DFT results

homoepitaxial W adatom on W(110) under 1.5% biaxial tensile strain | r2SCAN+rVV10 | d(ad–W), shortest, most stable site 2.45 angstrom | perpendicular height over the clean surface's highest atom, in the most favorable site 1.80 angstrom | Bader charge at the preferred adsorption site -0.23 e | adatom spin moment magnitude (Hirshfeld) at the preferred adsorption site 0.00 μB